* beryllium phosphide (space group I-42d, #122): BEEF-vdW total magnetic moment per atom 0.00 μ_B/atom